amorphous InGaZnO4 (cooled at 3 K/ps), O atom (bonded to 3 In and 1 Ga; 3.63 Å from the defect) at interstitial H (charge -1; as a hydroxyl; nearest metals Ga at 2.4 Å, In at 2.5 Å, Zn at 2.6 Å, In at 2.6 Å and Ga at 3.5 Å); HSE06 on r2SCAN geometries (remark: such values missed their lab check; a learned potential made the glass; metals trap two of the electrons, and in HSE06 such forms are almost never as stable as charge +1; includes a lasting rearrangement of the glass); quadrupole coupling C_Q of ¹⁷O 2.84 MHz